At the r2SCAN level, AgCu2Pt [I-4m2, tetragonal] (remark: doubtful) shows a ⟨vF⟩ of 8.438 10⁵ m/s. According to TM, Ta2Nb3 [Fmmm, orthorhombic] has a DOS near EF (about ±0.2 eV) of 1.443 states/eV per atom.